Simulation summary

Calculations on Al2NbVO8 [No. 216] (periodic 1/1 multilayer) with DFT-LDA (remark: doubtful) yield a mean electron mass of 6.54 m_e. Calculations on CaAsH [No. 160] with BLYP yield a mean electron mass of 0.39 m_e. With r2SCAN meta-GGA, we obtain for Cs6TeSe5 [No. 157] a mean electron mass of 0.45 m_e. Calculations on NaScS2 [P3m1] with DFT (PBEsol) yield a mean electron mass of 0.78 m_e. With r2SCAN meta-GGA, we obtain for ZrSnO4 [No. 113] (periodic 2/2 multilayer) a mean electron mass of 0.73 m_e. Calculations on MgSiO3 post-perovskite with DFT-LDA yield a mean electron mass of 0.39 m_e. With DFT (PBEsol), we obtain for ordered GeHf0.5Zr0.5O3 [No. 6] (periodic 1/1 multilayer) (remark: doubtful) a mean electron mass of 0.75 m_e. Calculations on MgSnPAs [No. 9] with r2SCAN meta-GGA yield a mean electron mass of 0.13 m_e. Calculations on AgAuAl2S4 [P3m1] (3 + 3 superlattice) with r2SCAN meta-GGA yield a mean electron mass of 0.50 m_e. With DFT (PBEsol), we obtain for MgCN2 [R-3m] a mean electron mass of 0.95 m_e. Calculations on Pb3SnSeSTe2 [No. 6] (periodic 2/2 multilayer) with r2SCAN meta-GGA (remark: doubtful) yield a mean electron mass of 0.17 m_e. Calculations on NaAgCd2In2S6 [Pm] (1 + 1 superlattice) with DFT (PBEsol) (remark: doubtful: the gap is so narrow that the bands may be inverted) yield a mean electron mass of 0.12 m_e.